Calculated properties

a (101)-oriented tetragonal CuHf4P surface (#124) (film thickness 8.1 Å) was studied in HSE06, where its DOS near E_F (about ±0.2 eV) equals 0.532 states/eV per atom.